{"formula": "PtSe₂", "case": "ultrathin sheet, +2.4% uniaxial strain in its plane, at right angles to a shortest lattice vector", "xc": "DFT (PBE)", "conduction band minimum below the vacuum level [eV]": 4.4}
{"formula": "SnGe₃Se₄", "case": "ultrathin sheet, -1.6% biaxial strain in its plane", "xc": "HSE06@PBE", "remark": "doubtful", "conduction band minimum below the vacuum level [eV]": 3.2}
{"formula": "As₂Br₂ClI₃", "case": "ultrathin sheet", "xc": "PBEsol+D3", "remark": "doubtful", "conduction band minimum below the vacuum level [eV]": 3.8}
{"formula": "Sn2GeSe6", "case": "sheet, +6% biaxial strain in its plane", "xc": "DFT-LDA", "conduction band minimum below the vacuum level [eV]": 5.9}
{"formula": "NbOBrI", "case": "ultrathin sheet, -0.75% biaxial strain in its plane", "xc": "PBE0@PBE", "conduction band minimum below the vacuum level [eV]": 4.0}
{"formula": "PbSnO₂", "case": "ultrathin sheet, +4% biaxial strain in its plane", "xc": "PBE0@PBE", "remark": "doubtful", "conduction band minimum below the vacuum level [eV]": 2.7}
{"formula": "CdI₂", "case": "ultrathin sheet, +2% biaxial strain in its plane", "xc": "DFT-LDA", "conduction band minimum below the vacuum level [eV]": 4.1}
{"formula": "InGa5Te6", "case": "sheet, -2.4% biaxial strain in its plane", "xc": "DFT (PBEsol)", "conduction band minimum below the vacuum level [eV]": 3.5}